First-principles data

1. SrCl₂·6H₂O (P321, no. 150): r²SCAN+rVV10 energy separation between the two highest valence bands 0.00 eV
2. Hg(AsF6)F (P21/c): r²SCAN+rVV10 energy separation between the two highest valence bands 0.00 eV